First-principles data

[GGA-PBEsol] cubic Ir (Fm3̄m, cubic), randomly distributed substitutional Zn on Ir sites, 12.0 defects per 100 lattice sites: rms displacement u_rms of atoms from their lattice sites = 0.02 angstrom, largest principal strain against the perfect crystal at equal volume, in any cell, uncertain by up to 2 points = 0.1 %
[GGA-PBEsol] tetragonal CuAl₂ (I4/mcm, tetragonal), randomly distributed substitutional Ru on Cu sites, concentration 36% on the copper sublattice, 11.9 per 100 sites overall: rms displacement u_rms of atoms from their lattice sites = 0.12 angstrom, largest principal strain against the perfect crystal at equal volume, in any cell, uncertain by up to 2 points = 2.5 %